TASK gives O interstitial near the amorphous ZrO2/amorphous Al2O3 interface (at a depth of 2.7 Å in amorphous ZrO2 from interface 1, bonded to 1 Al + 1 O for q = +2 and to 3 Al for q = -2) (remark: one site in one model; the glass itself may hold the carrier; includes a wider rearrangement of the stack; the defect moves or rebonds away from this site; not converged with the cell's size; its depth differs with its charge; the same calculation in HSE06 missed its lab check) a transition level above valence band of amorphous ZrO2 (0/-2) of 0.84 eV.